DFT results

PBEsol ΔSCF on r²SCAN+rVV10 geometries predicts that an As atom (bonded to 3 Ru of the surface) of reacted AsH3 (split into As (on Ru) and 3 × H (on Ru)) on bare Ru(0001) (coverage 0.99 per nm²) (remark: its lab check passed, but had no case like this; its calibration, in a metal, may not carry over; other products may be lower) has an As 3d5/2 binding energy (referenced to the Fermi level, calibrated to one measured line) of 40.36 eV.